Calculated properties

Formula & System & Method & Remark & Result \\
\hline
a-InGaZnO$_4$ obtained at a quenching rate of 270 K ps⁻¹ & O atom (bonded to 2 Ga and 1 Zn; 3.72 Å from the defect) at interstitial H (charge -1; as H on metal; nearest metals Zn at 1.6 Å, Zn at 1.8 Å, In at 2.7 Å, Zn at 3.2 Å and Zn at 3.6 Å) & r2SCAN meta-GGA & such values missed their lab check; a learned potential made the glass; the structure isn't a minimum in HSE06; usually not the lowest form at this charge & ¹⁷O NMR quadrupolar coupling parameter C_Q 5.15 MHz; quadrupolar asymmetry 0.71 \\
amorphous In-Ga-Zn oxide (In:Ga:Zn = 1:3:2) & O atom (bonded to 1 In, 2 Ga and 1 Zn; 3.54 Å from the defect) at interstitial H (charge -1; as a hydroxyl; nearest metals Ga at 2.4 Å, Ga at 2.4 Å, In at 2.6 Å, In at 2.6 Å and Ga at 3.0 Å) & HSE06 on r2SCAN geometries & such values missed their lab check; a learned potential made the glass; it may ionize in a larger cell; metals trap two of the electrons, and in HSE06 such forms are almost never as stable as charge +1; the sign means little, as η is near 1 & ¹⁷O NMR quadrupolar coupling parameter C_Q 3.34 MHz \\
amorphous mixed oxide of indium, gallium and zinc in the atomic proportions 1:1:4 & O atom (bonded to 1 In and 3 Zn at 1.92 to 2.19 Å) (the lower in coupling of 2 such), quenched sample no. 3, free of defects & HSE06 on r2SCAN geometries & such values missed their lab check; a learned potential made the glass & ¹⁷O NMR quadrupolar coupling parameter C_Q 3.24 MHz \\
amorphous mixed oxide of indium, gallium and zinc in the atomic proportions 4:2:3 & O atom (bonded to 1 In and 2 Zn; 3.63 Å from the defect) at an O vacancy (charge +2; the missing O was bonded to 2 In, 1 Ga and 1 Zn; nearest metals Ga at 2.1 Å, In at 2.4 Å, In at 2.5 Å, Zn at 2.7 Å and In at 3.0 Å) & r2SCAN meta-GGA & such values missed their lab check; a learned potential made the glass & ¹⁷O NMR quadrupolar coupling parameter C_Q 5.53 MHz; quadrupolar asymmetry 0.17 \\
amorphous In-Ga-Zn oxide (In:Ga:Zn = 4:1:1) & O atom (bonded to 2 In and 1 Ga at 1.89 to 2.13 Å), defect-free, quenched sample 1 & HSE06 on r2SCAN geometries & such values missed their lab check; a learned potential made the glass & ¹⁷O NMR quadrupolar coupling parameter C_Q 5.94 MHz \\